r²SCAN run on AlInPSb (space group Pmm2), neutral antisite phosphorus on the indium sublattice (site 2 of 3), 24-atom cell finished: total spin moment per cell = 0.000 Bohr magnetons, maximum spin magnetic moment on a single atom = 0.000 Bohr magnetons
LDA run on Sn7Y3 (space group Cmmm), (100) surface, 8.7 Å film finished: electronic DOS in a window of about ±0.2 eV centered on the Fermi energy = 0.380 states/eV per atom